DFT results

## (11-20)-oriented AlInN2 surface [R3m, #160], 9.9 Å film
DFT-r2SCAN results
IP: 5.3 eV

## VTiGe4 [F222, #22]
SevenNet-0 (machine-learned potential) results
E_form: -0.3 eV per atom

## SnGe2Si9 [Cm, #8]
PET-OMAD-S (machine-learned potential) results
E_form: 0.0 eV per atom

## SnGeS3Se [C2/m]
DFT-PBE results
remark: doubtful: the gap is so narrow that the bands may be inverted
hole effective mass mh* harmonically averaged over directions: 0.660 mₑ

## AlCuNb2 [Pmmm, #47], Ga at the Al position (Ga_{Al}), under -0.5% of biaxial strain in the (001) plane ({100} on the underlying tetragonal axes), 12.5% Ga
DFT-PBEsol results
DOS within ~0.4 eV of EF: 0.649 states/eV per atom

## (110)-oriented SnGaTe2 surface [P4/mmm, #123], 15.2 Å film
DFT-r2SCAN results
mean nearest-neighbor separation: 2.991 Å
z_max − z_min of the slab's atomic positions: 12.69 Å
minimum interatomic distance: 2.835 Å

## In2GaP2Bi [P3m1, #156], Si at the Bi position (Si_{Bi}), 1 in 4
DFT-PBEsol results
DOS within ~0.4 eV of EF: 0.108 states/eV per atom

## (010)-oriented Ge4Si3C surface [Cm, #8], 3.8 Å film
DFT-PBEsol results
IP: 4.9 eV

## ZrHfN2 [P4/mmm, #123]
DFT-PBEsol results
softest optical mode frequency at q = 0 (negative if unstable): 177.7 1/cm

## NiPdSi2 [P21/m, #11]
DFT (LDA) results
lattice parameter a: 5.307 Å
unit cell dimension b: 3.374 Å
c: 5.778 Å
ρ: 7.103 g/cc
mean nearest-neighbor separation: 2.306 Å
lattice parameter β (conventional cell): 90.43 degrees

## Ti2SrBaO6 [R3m, #160], P at the O position (P_{O}) (5-fold site), 1 in 18
r²SCAN0 results
remark: doubtful
net spin magnetisation per cell: 0.111 Bohr magnetons
maximum local spin moment: 0.041 Bohr magnetons

## Sn3TiS4Se4 [C2/m, #12], neutral Sn on the Se site (Sn_{Se}), 24-atom cell, from the pure elements
DFT-r2SCAN results
remark: doubtful: it includes the strain energy of another functional's geometry
energy of formation: 1.0 eV

## AlGa5Sb6 [P1, #1], Si at the Ga position (Si_{Ga}) (site 5 of 5), 1 in 10
optB88-vdW results
computed electronic gap between occupied and empty levels: 0.000 eV

## Al4CuIr [R-3m, #166], neutral H interstitial (H_{i}), 24-atom cell, from the pure elements
DFT-PBE results
energy of formation: 0.4 eV

## HgCdTe2 [R3m, #160], Li at the Hg position (Li_{Hg}), 1 in 7
DFT-r2SCAN results
remark: doubtful
energy of substitution: -1.0 eV

## Al3Ni3Zr2Hf [Amm2, #38]
DFT-PBE results
DOS within ~0.4 eV of EF: 0.525 states/eV per atom

## GaAl2AsSb2 [Cm], neutral Ga-on-As antisite, 30-atom cell, from the pure elements
PET-OMAD-S (machine-learned potential) results
energy of formation: 2.0 eV

## Pd4V3TiSi4 [Pm, #6]
SevenNet-l3i5 (machine-learned potential) results
E_form: -0.6 eV per atom

## Ni, film, in (111) orientation,, about 12 Å thick, with Pd for the outermost Ni
DFT-PBEsol results
DOS within ~0.2 eV of EF: 1.516 states/eV per atom
DOS spin polarization near EF: -74.12 %
maximum local spin moment: 0.786 Bohr magnetons

## MoWTa2Si8 [Cmm2, #35]
PET-OMAD-S (machine-learned potential) results
bulk modulus K: 190 GPa

## CdCs2Cl2F2 [I4/mmm, #139]
PBE+D3(BJ) results
hole effective mass mh* harmonically averaged over directions: 0.831 mₑ
Hill shear modulus: 9.18 GPa
polycrystalline Young's modulus (Hill): 24.75 GPa
elastic stiffness constant C11: 46.45 GPa
elastic stiffness constant C12: 5.92 GPa
elastic stiffness constant C13: 21.29 GPa

## α-TiBr3
PBE+D3(BJ) results
magnetization M: 0.2 μB per atom

## (110)-oriented CuAu-type BiNa surface, 4.9 Å film
DFT-PBE results
mean nearest-neighbor separation: 3.228 Å
z_max − z_min of the slab's atomic positions: 2.645 Å
minimum interatomic distance: 3.114 Å

## Bi3SbS3Te3 [Cm, #8]
DFT-PBEsol results
average electron effective mass: 0.18 mₑ